Computed values

DFT-HSE06 run on LiIr2 (Fd-3m) finished: enthalpy of formation = 0.19 eV/atom
DFT-r2SCAN run on Ag2Cu (I4/mmm) (remark: without LO-TO splitting) finished: highest-frequency Γ mode without LO–TO splitting = 185 cm⁻¹
DFT-PBEsol run on Ca2Ga4Se3S5 (Pm) finished: volume per atom = 22.5 Å^3/atom
DFT-HSE06 run on Rh4Sb3AsSe4 (R3) finished: highest Gamma-point phonon wavenumber of the calculated cell = 269.1 cm⁻¹, energy of mixing ΔE_mix (reference states: RhSbSe and RhAsSe, both in space group P213) = 19.64 meV/atom
DD-RSH-CAM run on BSiPN4 (R3) finished: calculated band gap = 7.05 eV
DFT-HSE06 run on ScZrP2 (C2/m) finished: calculated band gap = 0.00 eV
DFT-PBEsol run on SrSnTeO6 (P312) finished: single-crystal elastic constant C13 = 51.13 GPa, single-crystal elastic constant C33 = 99.84 GPa, single-crystal elastic constant C44 = 39.52 GPa, isotropic Poisson ratio (VRH) = 0.293, aggregate compressional wave velocity VP = 5.337 km s⁻¹, speed of sound (shear waves, polycrystal) = 2.885 km s⁻¹
DFT-PBEsol run on Sc4Ag4Al3Ga (Imm2) finished: enthalpy of formation = -0.43 eV/atom
DFT-r2SCAN run on Sn2SSeTe2 (C2) (remark: doubtful) finished: electron band mass = 0.14 mₑ
DFT-HSE06 run on CoPt2Sn (P4/mmm) (remark: not the ground state; doubtful: the run may have ended in a false, metastable or unconverged electronic or spin state; without LO-TO splitting) finished: highest-frequency Γ mode without LO–TO splitting = 190 cm⁻¹
PET-OMat-S (machine-learned potential) run on ScAlSi (Cmcm) finished: lowest zone-center optical phonon frequency (negative if imaginary) = 157.5 cm⁻¹
DFT-HSE06 run on RuIn2 (Fddd) (remark: doubtful: it includes the strain energy of another functional's geometry) finished: enthalpy of formation = -0.08 eV/atom